amorphous InGaZnO₄ quenched at 270 K/ps, Ga atom (bonded to 5 O; 2.90 Å from the defect) at interstitial H (charge -1; as a hydroxyl; nearest metals Ga at 2.3 Å, Ga at 2.6 Å, In at 2.9 Å, Ga at 2.9 Å and Zn at 3.0 Å)
functional: LAK on r²SCAN geometries
remark: such values missed their lab check; a learned potential made the glass; metals trap two of the electrons, and in HSE06 such forms are almost never as stable as charge +1; includes a lasting rearrangement of the glass
C_Q(⁷¹Ga): 18.9 MHz

amorphous In-Ga-Zn oxide (In:Ga:Zn = 5:1:6), Ga atom (with a share of the trapped electrons; neighbours O at 1.82, 1.86 and 1.91 Å; nearest metal In at 2.71 Å; 1.48 Å from the defect) at an O vacancy (charge 0; the missing O was bonded to 1 In, 1 Ga and 2 Zn; nearest metals Ga at 1.5 Å, In at 2.0 Å, Zn at 2.1 Å, Zn at 2.8 Å and Zn at 2.9 Å)
functional: LAK on r²SCAN geometries
remark: such values missed their lab check; a learned potential made the glass
C_Q(⁷¹Ga): 14.1 MHz
quadrupole asymmetry parameter η: 0.24